Within r2SCAN+rVV10, C10H10N2O4 [P21/c] is found to have a shear modulus of elasticity of 4.3 GPa, a modulus of elasticity in tension of 11.5 GPa, a transverse contraction ratio of 0.33, a crystallographic density Dx of 1.45 g/cm^3, a bulk modulus B of 10.7 GPa and an AU of 4.1.

Within r2SCAN, Pt3CuAl2 [P4/mmm] is found to have a shear modulus of elasticity of 71.4 GPa, a modulus of elasticity in tension of 192 GPa, a transverse contraction ratio of 0.34, a crystallographic density Dx of 13.9 g/cm^3, a bulk modulus B of 205 GPa and an AU of 0.53.

Mn6GaAl [P4/mmm] was studied in r2SCAN, where its shear modulus of elasticity equals 55.5 GPa, its modulus of elasticity in tension equals 136 GPa, its transverse contraction ratio equals 0.23, its crystallographic density Dx equals 6.24 g/cm^3, its bulk modulus B equals 82.6 GPa and its AU equals 3.0.

Within r2SCAN+U, FeP3O11 [C2/c] is found to have a shear modulus of elasticity of 19.9 GPa, a modulus of elasticity in tension of 42.3 GPa, a transverse contraction ratio of 0.06, a crystallographic density Dx of 2.69 g/cm^3, a bulk modulus B of 12.8 GPa and an AU of 2.1.

BaGa2Te4 [P4/nbm] was studied in r2SCAN+rVV10, where its shear modulus of elasticity equals 15.2 GPa, its modulus of elasticity in tension equals 38.1 GPa, its transverse contraction ratio equals 0.25, its crystallographic density Dx equals 5.38 g/cm^3, its bulk modulus B equals 25.5 GPa and its AU equals 0.20.

Within r2SCAN, Ni2CuZn [P4/mmm] is found to have a shear modulus of elasticity of 64.3 GPa, a modulus of elasticity in tension of 173 GPa, a transverse contraction ratio of 0.34, a crystallographic density Dx of 9.12 g/cm^3, a bulk modulus B of 182 GPa and an AU of 3.2.

Ni2TiO4 [Fd-3m] was studied in r2SCAN+U, where its shear modulus of elasticity equals 74.7 GPa, its modulus of elasticity in tension equals 199 GPa, its transverse contraction ratio equals 0.33, its crystallographic density Dx equals 5.23 g/cm^3, its bulk modulus B equals 196 GPa and its AU equals 0.08.

Mg6PtAg5 [Cmmm] was studied in r2SCAN, where its shear modulus of elasticity equals 32.5 GPa, its modulus of elasticity in tension equals 85.6 GPa, its transverse contraction ratio equals 0.32, its crystallographic density Dx equals 6.94 g/cm^3, its bulk modulus B equals 77.4 GPa and its AU equals 2.6.

Within r2SCAN, CaYO2(O2) [Cm] is found to have a shear modulus of elasticity of 24.3 GPa, a modulus of elasticity in tension of 66.6 GPa, a transverse contraction ratio of 0.37, a crystallographic density Dx of 3.84 g/cm^3, a bulk modulus B of 80.4 GPa and an AU of 6.6.

Within r2SCAN, TiIr2Pt [P4/mmm] is found to have a shear modulus of elasticity of 191 GPa, a modulus of elasticity in tension of 474 GPa, a transverse contraction ratio of 0.24, a crystallographic density Dx of 18 g/cm^3, a bulk modulus B of 304 GPa and an AU of 0.32.

Pt3Ag2Au [P-3m1] was studied in r2SCAN, where its shear modulus of elasticity equals 54.7 GPa, its modulus of elasticity in tension equals 150 GPa, its transverse contraction ratio equals 0.37, its crystallographic density Dx equals 17.1 g/cm^3, its bulk modulus B equals 190 GPa and its AU equals 1.6.

Within r2SCAN, La2Sc4Si3O2 [I4/mmm] is found to have a shear modulus of elasticity of 61.9 GPa, a modulus of elasticity in tension of 151 GPa, a transverse contraction ratio of 0.22, a crystallographic density Dx of 4.35 g/cm^3, a bulk modulus B of 89.1 GPa and an AU of 0.42.

Ti2NbMn [P4/mmm] was studied in r2SCAN, where its shear modulus of elasticity equals 54.8 GPa, its modulus of elasticity in tension equals 147 GPa, its transverse contraction ratio equals 0.34, its crystallographic density Dx equals 6.58 g/cm^3, its bulk modulus B equals 157 GPa and its AU equals 1.0.

Within r2SCAN, ScAu2Zn3 [P6/mmm] is found to have a shear modulus of elasticity of 52.4 GPa, a modulus of elasticity in tension of 137 GPa, a transverse contraction ratio of 0.31, a crystallographic density Dx of 10.4 g/cm^3, a bulk modulus B of 120 GPa and an AU of 0.14.

LaRhZn11 [C2/m] was studied in r2SCAN, where its shear modulus of elasticity equals 46.5 GPa, its modulus of elasticity in tension equals 120 GPa, its transverse contraction ratio equals 0.29, its crystallographic density Dx equals 7.80 g/cm^3, its bulk modulus B equals 95.3 GPa and its AU equals 0.51.

Within r2SCAN, CoAu4Zn5 [P4/mmm] is found to have a shear modulus of elasticity of 30.8 GPa, a modulus of elasticity in tension of 85.9 GPa, a transverse contraction ratio of 0.39, a crystallographic density Dx of 13 g/cm^3, a bulk modulus B of 135 GPa and an AU of 5.3.

LiScF4 [I41/a] was studied in r2SCAN, where its shear modulus of elasticity equals 33.9 GPa, its modulus of elasticity in tension equals 91.5 GPa, its transverse contraction ratio equals 0.35, its crystallographic density Dx equals 3.42 g/cm^3, its bulk modulus B equals 100 GPa and its AU equals 1.9.

CsAgAlF6 [Pnma] was studied in r2SCAN, where its shear modulus of elasticity equals 13.1 GPa, its modulus of elasticity in tension equals 35.9 GPa, its transverse contraction ratio equals 0.37, its crystallographic density Dx equals 4.61 g/cm^3, its bulk modulus B equals 45.4 GPa and its AU equals 2.9.

CsCu4Se3 [P4/mmm] was studied in r2SCAN, where its shear modulus of elasticity equals 16.4 GPa, its modulus of elasticity in tension equals 43.7 GPa, its transverse contraction ratio equals 0.33, its crystallographic density Dx equals 6.14 g/cm^3, its bulk modulus B equals 43.0 GPa and its AU equals 1.3.

FeNiZn [I4mm] was studied in r2SCAN, where its shear modulus of elasticity equals 73.9 GPa, its modulus of elasticity in tension equals 192 GPa, its transverse contraction ratio equals 0.30, its crystallographic density Dx equals 8.44 g/cm^3, its bulk modulus B equals 158 GPa and its AU equals 1.4.

Within r2SCAN, Y4RuRh [C2/c] is found to have a shear modulus of elasticity of 20.4 GPa, a modulus of elasticity in tension of 55.3 GPa, a transverse contraction ratio of 0.35, a crystallographic density Dx of 6.15 g/cm^3, a bulk modulus B of 62.0 GPa and an AU of 1.8.

La2Ti3O9 [C2/m] was studied in r2SCAN, where its shear modulus of elasticity equals 96.7 GPa, its modulus of elasticity in tension equals 250 GPa, its transverse contraction ratio equals 0.29, its crystallographic density Dx equals 5.37 g/cm^3, its bulk modulus B equals 201 GPa and its AU equals 0.07.

Al4As2O9 [Pbam] was studied in r2SCAN, where its shear modulus of elasticity equals 81.0 GPa, its modulus of elasticity in tension equals 199 GPa, its transverse contraction ratio equals 0.23, its crystallographic density Dx equals 3.95 g/cm^3, its bulk modulus B equals 121 GPa and its AU equals 0.45.

La5IrIn2 [Pbam] was studied in r2SCAN, where its shear modulus of elasticity equals 15.9 GPa, its modulus of elasticity in tension equals 42.7 GPa, its transverse contraction ratio equals 0.34, its crystallographic density Dx equals 7.16 g/cm^3, its bulk modulus B equals 42.6 GPa and its AU equals 1.6.